DFT results

At the r2SCAN meta-GGA level, Ba₆Sn₂P [#14] shows a hole mass (along c) of 2.3 m_e, a hole mass (along b) of 2.8 m_e and a hole mass (normal to the bc plane) of 5.1 m_e.

According to r2SCAN meta-GGA, Li₂IrO₃ [#15] has a hole mass (at 7° from c) of 7.8 m_e, a hole mass (at 7° from the normal to the bc plane) of 16 m_e and a hole mass (along b) of 22 m_e.

According to r2SCAN+rVV10, PuBr₂Cl₃ [#8] has a hole mass (at 10° from the normal to the ab plane) of 10 m_e, a hole mass (along b) of 19 m_e and a hole mass (at 10° from a) of 30 m_e.

According to r2SCAN+U, KPbFeOF₆ [#11] has a hole mass (at 2° from [10−1]) of 1.4 m_e, a hole mass (along b) of 4.1 m_e and a hole mass (along [101]) of 5.2 m_e.

According to r2SCAN meta-GGA, LiPb(CO₃)₂ [#148] has a hole mass (in the ab plane) of 3.8 m_e.

At the r2SCAN+rVV10 level, Cs₈Au₃Br₄ [#12] shows a hole mass (along b) of 2.3 m_e, a hole mass (at 12° from the normal to the ab plane) of 4.5 m_e and a hole mass (at 12° from a) of 5.8 m_e.

According to r2SCAN+rVV10, TaSe₄Cl₆ [#2] has a hole mass (at 16° from the normal to the ac plane) of 4.6 m_e, a hole mass (at 15° from [11−1]) of 6.5 m_e and a hole mass (at 12° from c) of 9.9 m_e.

At the r2SCAN meta-GGA level, TlAgRhF₆ [#149] shows a hole mass (in the ab plane) of 16 m_e and a hole mass (along c) of 34 m_e.

At the r2SCAN meta-GGA level, Zr6BCl14 [Cmce] shows a hole mass (along a) of 2.2 m_e and a hole mass (along c) of 2.9 m_e.

At the r2SCAN+U level, Li₃Cr₂O₅ [#2] shows a hole mass (at 12° from c) of 2.7 m_e and a hole mass (at 8° from b) of 5.6 m_e.

According to r2SCAN meta-GGA, Sc₂RhPuO₈ [#65] has a hole mass (along c) of 3.9 m_e, a hole mass (along a) of 6.3 m_e and a hole mass (along b) of 13 m_e.

According to r2SCAN+rVV10, Rb₈Br₃Cl₄ [#12] has a hole mass (along b) of 3.0 m_e, a hole mass (along a) of 3.0 m_e and a hole mass (normal to the ab plane) of 5.3 m_e.